crystal; symmetry; functional; shear modulus [GPa]; Young's modulus [GPa]; experiment
ScCoAlSi; Cmc21; DFT (r2SCAN); 85; 209; -
stibioclaudetite (SbAsO3); P21/c; r2SCAN+rVV10; 19; 45; -
Ti2O2Te; C2; r2SCAN+U; 51; 134; -
PaMn2; I4/mmm; DFT (r2SCAN); 56; 135; -
Zn4In2As3I5; Cmm2; r2SCAN+rVV10; 14; 35; -
KCaI3; R3c; DFT (r2SCAN); 7; 18; -
Ta4GeC3; P63/mmc; r2SCAN+rVV10; 138; 353; -
SnS2; R-3m; r2SCAN+rVV10; 23; 57; -
As4S5; P21/m; r2SCAN+rVV10; 9; 21; -
Bi2SnS4; Pnma; DFT (r2SCAN); 13; 34; -
Li2NiGeO4; P2/c; DFT (r2SCAN); 88; 217; -
CaBeSi; P63/mmc; DFT (r2SCAN); 57; 133; -
CuAu-ordered CuAlSe2; P-4m2; DFT (r2SCAN); 31; 81; -
scheelite-type ZrGeO4; -; r2SCAN+rVV10; 100; 263; -
KMgI3; Pnma; r2SCAN+rVV10; 11; 27; -
Ca2TeF2; P-3m1; DFT (r2SCAN); 28; 72; -
ZrAl3C3; P63/mmc; DFT (r2SCAN); 154; 365; -
MnPo7O16; C2; DFT (r2SCAN); 48; 112; -
Ga2Ge2As; I41/amd; DFT (r2SCAN); 30; 78; -
La6AgIn3Te14; P3; DFT (r2SCAN); 15; 40; -
Ba3WO6; C2/c; r2SCAN+U; 37; 97; -
CsF; P63/mmc; DFT (r2SCAN); 10; 27; CsF (NaCl structure, Fm-3m): shear modulus 9.61 GPa (polycrystal, 298 K, Voigt-Reuss-Hill average of single-crystal constants, from single-crystal elastic constants), Young's modulus 25.41 GPa (polycrystal, 298 K, Voigt-Reuss-Hill average of single-crystal constants, from single-crystal elastic constants)
KMnFeO4; P21/m; r2SCAN+U; 40; 104; -
Ni2Zr3S6; R3; r2SCAN+rVV10; 51; 130; -